Fe1 Ge3 Mn2 in Cmmm, orthorhombic; GGA-PBEsol; atomic volume 14.3 Å³/atom
ordered Ta₀.₅Nb₀.₅Mo₄ in P4/n, tetragonal, SL with (m, n) = (2, 2); r²SCAN; atomic volume 16.1 Å³/atom
Co2 Fe1 Pd8 Pt1 in Pm, monoclinic; r²SCAN; atomic volume 14.3 Å³/atom
Bi2 Ru3 Ti2 in R3m, rhombohedral; MACE-MPA-0 (machine-learned potential); atomic volume 17.9 Å³/atom
AgAuIn2 in P21/c, 2 + 2 superlattice; MACE-MPA-0 (machine-learned potential); atomic volume 22.0 Å³/atom
Co1 Fe1 Ni3 in R3m, rhombohedral; EAM (force field); atomic volume 11.1 Å³/atom
Co1 Fe1 P2 Sr1 in I4̄m2, tetragonal; r²SCAN; atomic volume 16.3 Å³/atom
Sr2Au3Al4As in P-4m2; r²SCAN; atomic volume 21.3 Å³/atom
Ce1 Cu2 La1 Si2 in P6̄m2, hexagonal, SL with (m, n) = (2, 2); MACE-MPA-0 (machine-learned potential); atomic volume 20.7 Å³/atom
CrB-type YSi; GGA-PBEsol; atomic volume 21.0 Å³/atom
Au1 Pd1 V1 in Pmmm, orthorhombic, SL with (m, n) = (1, 1); rMS-RPBEl; atomic volume 14.8 Å³/atom
Fe4Pt6CoNi in P4/mmm, 2 + 2 superlattice; r²SCAN; atomic volume 13.7 Å³/atom